Computed values

Nb3ReCo2 (Fmm2, orthorhombic) | anisotropic Eliashberg theory in PBEsol | critical temperature within the anisotropic Migdal–Eliashberg formalism 6.1 K
Rb2PtCl4 (P4/mmm) | r²SCAN+rVV10 | formation energy from the elements -1.62 eV atom⁻¹
TiNb2 (Fmmm, orthorhombic) | r²SCAN | V/N 17.7 Å3/atom
Ca2ZnTe (Fm-3m, cubic) | r²SCAN+rVV10 | formation energy from the elements -0.66 eV atom⁻¹
CaC2-type BaO2 | r²SCAN+rVV10 with independent particles and HSE06's gap | high-frequency dielectric constant ε_∞ in the independent-particle approximation 3.32 | Abbe number 51.0 | polarization-dependent absorption edge shift 0.07 eV | linear absorption coefficient at a wavelength of 589 nm 0.00 per μm
K22Si10O21 (P1) | r²SCAN | crystal density 2.29 g/cm^3 | E_hull (compound itself excluded from the hull) 45 meV/atom | cohesive energy 4.35 eV atom⁻¹
ordered Mg0.2Zn0.8Ag (P2_1, monoclinic) | r²SCAN | crystal density 8.56 g/cm^3 | E_hull (compound itself excluded from the hull) -10 meV/atom | cohesive energy 2.29 eV atom⁻¹ | DOS at the Fermi level 0.17 per eV per atom
KLi2Ru2P2 (I4/mmm, tetragonal) | r²SCAN+rVV10 | maximum phonon frequency ω_max at the Gamma point (no NAC) 354 cm⁻¹ | minimum optical vibrational frequency 43 cm⁻¹ | ν(K) for oscillation in unison with its own images 75 cm⁻¹